Computed values

[GGA-PBEsol] GaIn3AlN5 [R3m], -2.25% uniaxial strain along [11-20], other dimensions held: energy relative to the unstrained cell = 5.615 meV/atom, uniaxial stress, positive in tension = -5.961 GPa
[GGA-PBEsol] BiScO₃ [#9], +1.5% uniaxial deformation along [001]: energy relative to the unstrained cell = 1.558 meV/atom, uniaxial stress, positive in tension = 2.645 GPa
[GGA-PBEsol] La2Cu2O5 [Pbam], -2.4% biaxial strain in the (001) plane (remark: doubtful): energy relative to the unstrained cell = 11.85 meV/atom
[r²SCAN] chalcopyrite ZnGeAs2 [I-42d], +1% biaxial strain in the (100) plane: energy relative to the unstrained cell = 1.603 meV/atom, mean in-plane stress, positive in tension = 1.139 GPa
[GGA-PBEsol] Pt₂SnTiS₈ [#12], +0.8% uniaxial deformation along [001]: energy relative to the unstrained cell = 0.235 meV/atom, uniaxial stress, positive in tension = 0.540 GPa
[MACE-MPA-0 (machine-learned potential)] ordered Al₀.₈In₀.₂P₀.₄Sb₀.₆ [#44], +0.75% uniaxial deformation along [001]: energy relative to the unstrained cell = 0.231 meV/atom, uniaxial stress, positive in tension = 0.371 GPa
[r2SCAN+D3(BJ)] C₁₂H₁₀Cl₂ZnN₂O₄ [#2], +1.5% uniaxial deformation along [100]: energy relative to the unstrained cell = 0.235 meV/atom, uniaxial stress, positive in tension = 0.400 GPa
[r2SCAN+D3(BJ)] ScICl [#1], +1.5% (001) biaxial strain, out-of-plane dimension fixed: energy relative to the unstrained cell = 2.464 meV/atom, mean in-plane stress, positive in tension = 1.087 GPa
[r²SCAN] Bi₈Te₃ [#166], ε_biax = -1% in the (0001) plane: energy relative to the unstrained cell = 1.444 meV/atom, mean in-plane stress, positive in tension = -0.636 GPa
[GGA-PBEsol] moganite (silica) [#15], ε_biax = +1.6% in the (010) plane: energy relative to the unstrained cell = 0.727 meV/atom, mean in-plane stress, positive in tension = 1.047 GPa
[MACE-MPA-0 (machine-learned potential)] InAlFe₃Si₃ [#2], ε_biax = +2% in the (001) plane: energy relative to the unstrained cell = 8.584 meV/atom, mean in-plane stress, positive in tension = 5.109 GPa
[PBEsol+D3(BJ)-ATM] 3R-CuLaO₂, ε_biax = +1.6% in the (101̄0) plane: energy relative to the unstrained cell = 5.322 meV/atom, mean in-plane stress, positive in tension = 3.033 GPa
[PET-OMat-S (machine-learned potential)] RhCu2Al4 [Cmmm], +2% biaxial strain in the (001) plane, other dimensions held: energy relative to the unstrained cell = 10.64 meV/atom, mean in-plane stress, positive in tension = 5.593 GPa
[rigid-ion Morse (force field)] zinc oxide (ZnO) [#156], ε_biax = +2.4% in the (0001) plane: energy relative to the unstrained cell = 8.741 meV/atom, mean in-plane stress, positive in tension = 4.878 GPa
[GGA-PBEsol] Mn₂LaGeSi [#107], ε_biax = +0.5% in the (001) plane: energy relative to the unstrained cell = 0.429 meV/atom, mean in-plane stress, positive in tension = 0.946 GPa
[WC] MoNb₂O₈ [#35], uniaxially strained by -3.6% along [010], zero transverse strain: energy relative to the unstrained cell = 21.59 meV/atom, uniaxial stress, positive in tension = -13.73 GPa